| Crystal | Symmetry | System | Functional | Calculated gap between the highest occupied and lowest unoccupied levels [eV] |
|---|---|---|---|---|
| Pb3SnSeTe3 | Pmm2 | neutral Te-on-Sn antisite, 32-atom cell | BLYP | 0.000 |